Computed values

Crystal & System & Theory & Remark & Initial-state Mo 3d binding-energy shift (relative to the mean line inside the electrode) [eV] \\
\hline
monoclinic HfO2(010) between Mo(110) electrodes & model's only Mo atom bonded to six Mo and two O in the electrode in a stack & PBEsol on r2SCAN geometries & atoms' shifts narrowly missed their lab check; one small model of the interface & 0.17 \\
amorphous Al2O3 layer between (110)-oriented molybdenum electrodes with an additional 6.2 oxygen atoms per square nanometre & model's only Mo atom bonded to five Mo and three O in the electrode in a stack & PBEsol on r2SCAN geometries & atoms' shifts narrowly missed their lab check; one small model of the interface; the stack has a lower, rebuilt form & 0.68 \\
amorphous SiO2 layer between (110)-oriented molybdenum electrodes with an additional 1.8 oxygen atoms per square nanometre & model's only Mo atom bonded to nine Mo, one O and one Si in the electrode in a stack & PBEsol on r2SCAN geometries & atoms' shifts narrowly missed their lab check; one small model of the interface; the stack has a lower, rebuilt form & 0.02 \\